Simulation summary

Calculations on tetragonal CuMg₂GaS₄ (I4̄2m) with HSEsol yield a calculated bandgap energy of 2.97 eV.

Calculations on rhombohedral Ta₄C₃ (R3m) with r²SCAN+rVV10 yield a calculated bandgap energy of 0.00 eV.

Calculations on SrBe3O4 (P-62c) with HSE06 hybrid DFT yield a calculated bandgap energy of 5.75 eV.

Calculations on Pr3HoO6 (Ia-3) with r2SCAN meta-GGA (remark: 4f levels left out) yield a calculated bandgap energy of 3.76 eV.

With r2SCAN meta-GGA, we obtain for BiScS3 (R3c) a calculated bandgap energy of 1.89 eV.

With HSE06 hybrid DFT, we obtain for tetragonal Hg₃BeTe₄ (I4̄2m) a calculated bandgap energy of 0.80 eV.

Calculations on monoclinic LuBiO₄ (P2/c) with HSE06 hybrid DFT yield a calculated bandgap energy of 2.02 eV.

Calculations on monoclinic SiTe₃ (P2₁/c) with r2SCAN meta-GGA yield a calculated bandgap energy of 1.18 eV.

Calculations on tetragonal Ag₇InAl₈S₁₆ (I4̄) with G0W0 with spin-orbit coupling yield a calculated bandgap energy of 1.47 eV.

With HSE06 hybrid DFT, we obtain for cubic YSc₃O₆ (Ia3̄) a calculated bandgap energy of 5.41 eV.

With r²SCAN0, we obtain for monoclinic Cs₂₄Pr₇TiO₂₄ (Cm) (remark: 4f levels left out) a calculated bandgap energy of 1.57 eV.

Calculations on tetragonal Fe₄Ni (I4/m) with r2SCAN meta-GGA yield a calculated bandgap energy of 0.00 eV.

Calculations on ZnBe2Te3 (Cc) with optB86b-vdW yield a calculated bandgap energy of 2.03 eV.

With r²SCAN+rVV10, we obtain for tetragonal Cu₁₆Cd₈TiSn₇Te₃₂ (I4̄2m) a calculated bandgap energy of 0.32 eV.

With DFT (PBEsol), we obtain for hexagonal La₅Ir₁₉P₁₂ (P6̄2m) a calculated bandgap energy of 0.00 eV.

With HSE06 hybrid DFT, we obtain for triclinic Lu₈MnGe₃O₂₀ (P1) a calculated bandgap energy of 2.93 eV.

With HSE06 hybrid DFT, we obtain for LuCl3 (P63/mmc) a calculated bandgap energy of 4.77 eV.

Calculations on tetragonal Ca₂LaSnN (P4/mmm) with HSE06 hybrid DFT yield a calculated bandgap energy of 0.00 eV.

With HSE06 hybrid DFT, we obtain for TlCu3S3 (Pm-3n) a calculated bandgap energy of 0.00 eV.

With HSE06 hybrid DFT, we obtain for SmGaTe2 (P21/m) (remark: 4f levels left out) a calculated bandgap energy of 1.26 eV.

Calculations on monoclinic RbZnBr₃ (P2₁) with DD-RSH-CAM with spin-orbit coupling yield a calculated bandgap energy of 7.12 eV.

In the lab, MoO3 (Pnma) shows an optical gap of 3.05 eV (direct edge, optical spectra). With DD-RSH-CAM with spin-orbit coupling, we obtain for alpha-MoO₃ a calculated bandgap energy of 4.23 eV.

Calculations on hexagonal W₃MoSe₈ (P6̄m2) with r²SCAN+D4 yield a calculated bandgap energy of 1.08 eV.

Calculations on C15 HoRh₂ with r2SCAN meta-GGA (remark: 4f levels left out) yield a calculated bandgap energy of 0.00 eV.

Calculations on Ga7SbSe20 (Cm) with DD-RSH-CAM with spin-orbit coupling yield a calculated bandgap energy of 1.61 eV.

Calculations on triclinic SrBi₄O₈ (P1̄) with r2SCAN meta-GGA yield a calculated bandgap energy of 1.60 eV.

With DD-r²SCANH with spin-orbit coupling, we obtain for tetragonal AgMg₂AlTe₄ (I4̄2m) a calculated bandgap energy of 2.99 eV.

With HSE06 hybrid DFT, we obtain for tetragonal NaAg₇Ta₄Nb₄O₂₄ (I4mm) a calculated bandgap energy of 2.82 eV.

With HSE06+D3, we obtain for InGa3(NO2)4(NO3)16 (I-4) a calculated bandgap energy of 3.82 eV.

With r²SCAN+rVV10, we obtain for orthorhombic Zn₅Te₄Se (Imm2) a calculated bandgap energy of 1.60 eV.

With HSE06+D3, we obtain for tetragonal Al₂GeSe (I4̄2d) a calculated bandgap energy of 1.74 eV.

With r2SCAN meta-GGA, we obtain for monoclinic Al₅Sb₃Te₃ (Cm) a calculated bandgap energy of 1.45 eV.